r²SCAN with HSE06 band edges gives a Si atom occupying a Sb lattice site in double perovskite Ba2DySbO6 (remark: further charges may be stable) a no. of unpaired e⁻ (charge 0) of 1 and a no. of unpaired e⁻ (charge -1) of 0.00.